{"compound": "wurtzite SiGe", "space_group": "P63mc", "method": "DFT (LDA)", "V/N [Å³/atom]": 20.7}
{"compound": "β-tin nitride", "system": "(0001) facet, 6.9 Å slab", "method": "DFT (PBE)", "conduction band minimum below the vacuum level [eV]": 5.10}
{"compound": "InN6Sc5", "space_group": "C2/m", "method": "DFT (PBE)", "unit cell dimension a [Å]": 10.65, "lattice parameter b [Å]": 3.224, "lattice parameter c [Å]": 9.113, "ρ [g/cm^3]": 4.973, "mean nearest-neighbour (NN) spacing [Å]": 2.239, "angle β between the conventional lattice vectors a and c [degrees]": 115.3}
{"compound": "NiCu5", "space_group": "Cmmm", "system": "(010) surface, 5.3 Å film", "method": "optB88-vdW", "electronic density of states near the Fermi level (within about 0.2 eV) [states/eV per atom]": 0.329}
{"compound": "GaInO3", "space_group": "R3c", "system": "(11-20) facet, 10.5 Å slab", "expt.": "bulk GaInO3 (β-Ga2O3 type, C2/m): band gap 3.3 eV (approximate)", "method": "HSE06@PBE", "computed minimum direct band gap [eV]": 2.993}
{"compound": "S3SeTi2", "space_group": "P3m1", "system": "neutral selenium monovacancy, 24-atom supercell, referenced to the pure elements", "method": "DFT (LDA)", "E_form [eV]": 1.10}
{"compound": "AlGaN2", "space_group": "P3m1", "system": "(11-20) facet, 6.3 Å slab", "method": "vdW-DF", "computed E_gap [eV]": 2.37}
{"compound": "cubic diamond (carbon)", "expt.": "band gap 5.4 eV (diamond, 298 K)", "method": "HSE06@PBE", "computed E_gap [eV]": 5.29}
{"compound": "magnesium chromite", "space_group": "I4_1/amd", "system": "substitutional nitrogen on the oxygen site, 1/16 substitution", "method": "DFT (r2SCAN)", "unit cell dimension a [Å]": 5.923, "lattice parameter c [Å]": 8.237, "average bond length at the dopant site (4 nearest neighbors) [Å]": 1.961, "lattice volume change on a per-atom basis [%]": -0.083}
{"compound": "As2In4PSb", "space_group": "P-42m", "method": "DFT (LDA)", "arithmetic mean of the Voigt and Reuss shear moduli [GPa]": 26.45, "E_Hill [GPa]": 68.86, "max. Γ phonon freq. (computed cell) [cm-1]": 294.3, "mixing energy relative to In4P3Sb and In4As3Sb in the P-43m structure [meV per atom]": 1.918, "isotropic Poisson ratio (VRH)": 0.301, "Vickers hardness predicted by an empirical model [GPa]": 3.994}
{"compound": "Al2GaInSb4", "space_group": "P-4m2", "method": "r2SCAN+D3(BJ)-ATM", "remark": "doubtful: it includes the strain energy of another functional's geometry", "ΔE_f [eV per atom]": -0.20}
{"compound": "N3TaW2", "space_group": "P-6m2", "system": "neutral tungsten monovacancy, 24-atom supercell, referenced to the pure elements", "method": "DFT (PBEsol)", "remark": "doubtful: it includes the strain energy of another functional's geometry", "E_form [eV]": -1.35}